First-principles data

When Mg4Te3Se (R32) is calculated with r2SCAN+rVV10, the bulk modulus is 32 GPa.